Calculated properties

Q: What does r2SCAN give for tetragonal perovskite BiCoO3?
A: The magnetic moment is 0.00 Bohr magnetons per atom.

Task: estimate the r²SCAN+rVV10 result for PtGeS (P2_13).
Answer: magnetic moment 0.00 Bohr magnetons per atom